DFT results

* Rb$_3$LaAc$_2$Se$_6$ [#12]: r²SCAN+rVV10 calculated band gap 2.73 eV